First-principles data

Formula	System	Method	Hirshfeld charge on the Rh in the first product [e]	H-H distance (new bond in the second product) [Å]	H-H Mayer bond order (new bond in the second product)
gas-phase abstraction Rh(EtCp)(chd) + H → Rh(cyclo[CH2CHCHCHCHCH])(EtCp) + H2	chd: 1,3-cyclohexadiene	ωB97X-D3(BJ)	0.30	0.76	1.00